* MnZnRb$_2$F$_6$ (Fm$\bar{3}$m): r²SCAN+U mean Bader effective charge Q$_B$ of Rb 0.90 e, mean Bader effective charge Q$_B$ of Zn 1.51 e, mean Bader effective charge Q$_B$ of Mn 1.65 e, mean Bader effective charge Q$_B$ of F -0.83 e
* Sc$_6$PoO$_{12}$ (R$\bar{3}$): r²SCAN shifted to the HSE06 gap n(0) 2.09, high-frequency dielectric constant ε$_∞$ 4.36, refractive index at 589 nm 2.15, static electronic birefringence 0.045, birefringence Δn at 589 nm 0.048, Abbe number (ν$_d$) 22
* In$_4$AgSbSe$_8$ (R3m): r²SCAN+rVV10 volume-normalized absorption cross section of a small nanosphere in water (400–700 nm) 5.7 μm²/μm³, volume-normalized absorption cross section of a small nanosphere in water (700–1350 nm) 0.95 μm²/μm³
* PtPdRhFe (I$\bar{4}$m2): r2SCAN mean ε2 over 800–2500 nm (interband only, no Drude term) 47